{"formula": "ZnInGaO₄", "sg": "#160", "case": "Sr dopant on a Zn site, ordered model, charge q = 0, n_def = 1×10²⁰ cm⁻³", "xc": "PBEsol (partly with r²SCAN force constants) + T-matrix and Boltzmann transport", "remark": "the same calculation in r2SCAN missed its lab check; the real, disordered material conducts heat much less well", "lattice thermal conductivity at 300 K (perpendicular to c) [W/(m K)]": 17.3, "lattice thermal conductivity at 300 K (along c) [W/(m K)]": 11.4}
{"formula": "β-SiC", "case": "F dopant on a C site, net charge: +2, unpaired electrons: 1, free-carrier scattering omitted", "xc": "r²SCAN + T-matrix and Boltzmann transport", "remark": "this method missed its lab check on dopants that give free carriers; the defect's scattering is probably a little low; leaves out scattering by the defect's spin or reorientation; may not be converged in the phonon mesh; rough, as it's largely extrapolated to long waves; rough, as an atom is too loosely held to be harmonic", "lattice thermal conductivity at 300 K (1e21 defects/cm³) [W/(m K)]": 43.2}
{"formula": "wurtzite ZnO", "sg": "P63mc", "case": "Sb on Zn's site, charge +2, 1 unpaired electron, no free-carrier scattering, 1e20 defects/cm³, averaged over directions", "xc": "PBEsol (partly with r²SCAN force constants) + T-matrix and Boltzmann transport", "remark": "the same calculation in r2SCAN missed its lab check on dopants that give free carriers; the defect's scattering is probably a little low; leaves out scattering by the defect's spin or reorientation", "lattice thermal conductivity at 300 K (free paths limited by boundaries to 20 nm) [W/(m K)]": 7.60, "lattice thermal conductivity at 300 K (free paths limited by boundaries to 100 nm) [W/(m K)]": 11.9, "lattice thermal conductivity at 300 K (free paths limited by boundaries to 1000 nm) [W/(m K)]": 16.3}